We ran transition-state theory on HSE06-D3(BJ)//r²SCAN+rVV10 on the reaction O-H* + MoCl5 → O-MoCl4* + HCl at a full inhibitor layer of dichlorodimethylsilane (bound by SiMe2Cl2 + H* → SiC2H6Cl* + HCl; 2.8 per nm²), less one molecule per cell, on a-SiO<sub>2</sub> with an OH site density of 4.1 sites/nm² (1.45 nm² supercell, gas pressure 10 Pa) (remark: not checked against measurements; one patch of a glass that a learned potential made; the slab has a lower form; with estimated vibrations) and found that its base-10 logarithm of the per-site net rate in s⁻¹ at 250 °C, assuming no competing reactions is -2.3, its base-10 logarithm of the per-site net rate in s⁻¹ at 400 °C, assuming no competing reactions is -2.1 and its base-10 logarithm of the per-site net rate in s⁻¹ at 550 °C, assuming no competing reactions is -1.9.
We ran transition-state theory on ωB97M-V//r²SCAN+rVV10 on the reaction Si-H* + SiMe3(NMe2) → Si-SiMe3* + HNMe2 (SiMe3(NMe2) = (dimethylamino)trimethylsilane) on β-Si<sub>3</sub>N<sub>4</sub>(0001) with 6.0 Si-H/nm² and 6.0 NH/nm² (1.50 nm² supercell, gas pressure 10 Pa) (remark: r2SCAN+rVV10 missed its lab check on sticking probabilities; with estimated vibrations) and found that its base-10 logarithm of the per-site net rate in s⁻¹ at 150 °C, assuming no competing reactions is -27.7, its base-10 logarithm of the per-site net rate in s⁻¹ at 250 °C, assuming no competing reactions is -23.3, its base-10 logarithm of the per-site net rate in s⁻¹ at 350 °C, assuming no competing reactions is -20.4 and its base-10 logarithm of the per-site net rate in s⁻¹ at 450 °C, assuming no competing reactions is -18.2.
We ran transition-state theory on optB88-vdW//r²SCAN+rVV10 on the reaction Mo(C6H6)2 → C12H11Mo* + H* (by C-H scission) at a full inhibitor layer of aniline (bound by aniline → C6H6N* + ½ H2; 2.0 per nm²), less one molecule per cell, on clean (110) facet of W (1.48 nm² supercell, gas pressure 10 Pa) (remark: not checked against measurements; a structure isn't fully relaxed; an unconfirmed saddle; with estimated vibrations) and found that its base-10 logarithm of the per-site net rate in s⁻¹ at 150 °C, assuming no competing reactions is 4.2, its base-10 logarithm of the per-site net rate in s⁻¹ at 250 °C, assuming no competing reactions is 4.2 and its base-10 logarithm of the per-site net rate in s⁻¹ at 350 °C, assuming no competing reactions is 4.1.
We ran transition-state theory on r²SCAN+rVV10 on the reaction [C4H12NSi]* + Mo(cht)(CO)3 → [C4H12NSi]Mo(cht)(CO)2* + CO (Mo(cht)(CO)3 = tricarbonyl(cycloheptatriene)molybdenum) at a full inhibitor layer of bis(dimethylamino)dimethylsilane (bound by SiMe2(NMe2)2 + H* → SiC4H12N* + C2H7N; 1.8 per nm²) on a-Al<sub>2</sub>O<sub>3</sub> with an OH site density of 7.2 sites/nm² (1.11 nm² supercell, gas pressure 10 Pa) (remark: not checked against measurements; a spectator ligand has slipped on or left its metal; an unconfirmed saddle; one patch of a glass that a learned potential made; the slab has a lower form; with estimated vibrations) and found that its base-10 logarithm of the per-site net rate in s⁻¹ at 150 °C, assuming no competing reactions is -16.5, its base-10 logarithm of the per-site net rate in s⁻¹ at 250 °C, assuming no competing reactions is -13.7 and its base-10 logarithm of the per-site net rate in s⁻¹ at 350 °C, assuming no competing reactions is -11.9.
When the reaction AlMe2(OiPr) → AlMe(OiPr)* + Me* (AlMe2(OiPr) = isopropoxodimethylaluminium) at a full inhibitor layer of aniline (bound by aniline → C6H6N* + ½ H2; 1.9 per nm²) on clean (0001) facet of Ru (1.57 nm² supercell, gas pressure 10 Pa) is calculated with transition-state theory on r²SCAN+rVV10 (remark: not checked against measurements; the product can fall back, so it assumes a further step that takes 1 s; with estimated vibrations), the base-10 logarithm of the per-site net rate in s⁻¹ at 150 °C, assuming no competing reactions is -5.3, the base-10 logarithm of the per-site net rate in s⁻¹ at 250 °C, assuming no competing reactions is -4.3 and the base-10 logarithm of the per-site net rate in s⁻¹ at 350 °C, assuming no competing reactions is -3.6.